First-principles data

| formula | symmetry | method | remark | B/G | longitudinal wave speed c_L [km/s] | transverse sound velocity [km/s] | average elastic wave velocity v_m [km/s] | Debye temperature [K] | glass limit of κ_lat [W/(m K)] |
|---|---|---|---|---|---|---|---|---|---|
| Al2Ag10Sr | Fmmm | r²SCAN | metallic, and in good metals electrons carry most of the heat | 3.30 | 3.79 | 1.76 | 1.98 | 222 | 0.58 |
| ScNiSr2PO3 | P4/nmm | r²SCAN | metallic, and in good metals electrons carry most of the heat | 1.85 | 6.07 | 3.40 | 3.79 | 452 | 1.2 |
| Sn3SrS4 | Pm | r²SCAN+rVV10 | - | 1.68 | 3.95 | 2.28 | 2.53 | 258 | 0.56 |
| Pt2Ba3Sb3 | Cmcm | r²SCAN+rVV10 | metallic, and in good metals electrons carry most of the heat | 2.00 | 3.29 | 1.80 | 2.01 | 190 | 0.39 |
| In8CoY2 | P4/mmm | r²SCAN | metallic, and in good metals electrons carry most of the heat | 1.84 | 3.85 | 2.16 | 2.41 | 252 | 0.56 |
| Y2BaTe4 | Pnma | r²SCAN+rVV10 | - | 1.95 | 3.66 | 2.02 | 2.25 | 204 | 0.40 |
| Pd5MgSc4 | P4/mmm | r²SCAN | metallic, and in good metals electrons carry most of the heat | 2.86 | 4.94 | 2.41 | 2.71 | 311 | 0.81 |
| IrTi3Sr4O12 | P4/m | r²SCAN | - | 1.96 | 7.21 | 3.97 | 4.43 | 576 | 1.6 |
| Nb3MoP6O24 | R3 | r²SCAN+U | - | 1.54 | 5.99 | 3.54 | 3.92 | 480 | 1.2 |
| Zn6Sr5 | Cmmm | r²SCAN | metallic, and in good metals electrons carry most of the heat | 2.60 | 3.17 | 1.60 | 1.79 | 172 | 0.37 |
| Sc3Y5As8 | R-3m | r²SCAN | metallic, and in good metals electrons carry most of the heat | 1.46 | 5.53 | 3.31 | 3.66 | 382 | 0.83 |
| LaSr2Se3 | P-3m1 | r²SCAN+rVV10 | metallic, and in good metals electrons carry most of the heat | 1.65 | 4.40 | 2.55 | 2.83 | 273 | 0.55 |